Within ωB97X-D3(BJ), gaseous Ti(NMe2)2(OH)2⁺ (doublet, cation of: bis(dimethylamido)dihydroxotitanium) is found to have a ∠O–Ti–O of 125 degrees.